DFT results

With DFT (PBE), we obtain for the (101) surface of ThCr2Si2-type BaRu2As2 [I4/mmm] (7.9 Å film) a mean distance to the nearest neighbour of 2.618 Å, a distance between the film's outermost nuclei of 6.746 Å and a shortest distance between two atoms of 2.392 Å. With DFT (PBEsol), we obtain for the (100) surface of orthorhombic Mn2RuPtP2 [No. 31] (3.6 Å slab) a mean distance to the nearest neighbour of 2.385 Å, a distance between the film's outermost nuclei of 2.318 Å and a shortest distance between two atoms of 2.299 Å. Calculations on the (11-20) surface of KCaCO3F [P-6m2] (7.7 Å film) with DFT (PBE) yield a mean distance to the nearest neighbour of 1.788 Å, a distance between the film's outermost nuclei of 7.282 Å and a shortest distance between two atoms of 1.275 Å. With DFT (PBEsol), we obtain for the (010) surface of monoclinic Ti2CN [No. 12] (6.0 Å slab) a mean distance to the nearest neighbour of 1.999 Å, a distance between the film's outermost nuclei of 4.557 Å and a shortest distance between two atoms of 1.946 Å. Calculations on the (010) surface of orthorhombic TaMo [No. 65] (6.9 Å slab) with DFT (PBEsol) yield a mean distance to the nearest neighbour of 2.721 Å, a distance between the film's outermost nuclei of 4.649 Å and a shortest distance between two atoms of 2.705 Å. With r2SCAN meta-GGA, we obtain for the (100) surface of tetragonal BaMgSi [No. 129] (11.5 Å slab) a mean distance to the nearest neighbour of 2.938 Å, a distance between the film's outermost nuclei of 9.434 Å and a shortest distance between two atoms of 2.642 Å. Calculations on the (110) surface of half-Heusler lithium zinc phosphide (6.1 Å slab) with DFT (PBE) yield a mean distance to the nearest neighbour of 2.436 Å, a distance between the film's outermost nuclei of 4.449 Å and a shortest distance between two atoms of 2.367 Å. With DFT (PBEsol), we obtain for the (10-11) surface of Au4Al [R-3m] (7.7 Å film) a mean distance to the nearest neighbour of 2.637 Å, a distance between the film's outermost nuclei of 7.063 Å and a shortest distance between two atoms of 2.530 Å. Calculations on the (001) surface of tetragonal Hf2TiN3 [No. 139] (20.2 Å slab) with DFT (PBE) yield a mean distance to the nearest neighbour of 2.179 Å, a distance between the film's outermost nuclei of 18.05 Å and a shortest distance between two atoms of 2.074 Å. With DFT (PBEsol), we obtain for the (100) surface of tetragonal Pb3STe2 [No. 139] (6.7 Å slab) a mean distance to the nearest neighbour of 2.976 Å, a distance between the film's outermost nuclei of 4.469 Å and a shortest distance between two atoms of 2.854 Å. With DFT (PBE), we obtain for the (110) surface of B2 HfRu (11.5 Å slab) a mean distance to the nearest neighbour of 2.750 Å, a distance between the film's outermost nuclei of 9.181 Å and a shortest distance between two atoms of 2.665 Å. Calculations on a thin film exposing the (100) face of titanium monosilicide (TiSi) (≈13 Å thick, Si → Cu substitution at the outermost Si sites) with DFT (PBEsol) yield a mean distance to the nearest neighbour of 2.432 Å, a height between the outermost atoms of 11.32 Å and a distance from a replaced site to the nearest atom of the rest of the film of 2.299 Å. Calculations on the (0001) surface of trigonal YbMg2Sb2 [No. 164] (7.4 Å slab) with DFT (PBEsol) yield a mean distance to the nearest neighbour of 2.844 Å, a distance between the film's outermost nuclei of 4.950 Å and a shortest distance between two atoms of 2.746 Å. With PBE+D3(BJ), we obtain for a 2D sheet of monoclinic BiSb3Se3Te3 [No. 8] (layer count 2) a mean distance to the nearest neighbour of 2.872 Å, a height between the outermost atoms of 17.23 Å and a mean spacing of the layers of 9.813 Å. With DFT (PBEsol), we obtain for the (001) surface of NbS2 [I41/amd] (9.5 Å film) a mean distance to the nearest neighbour of 2.386 Å, a distance between the film's outermost nuclei of 7.486 Å and a shortest distance between two atoms of 2.315 Å. Calculations on the (010) surface of monoclinic GaAlAsSb [No. 8] (8.4 Å slab) with DFT (PBE) yield a mean distance to the nearest neighbour of 2.519 Å, a distance between the film's outermost nuclei of 7.210 Å and a shortest distance between two atoms of 2.436 Å.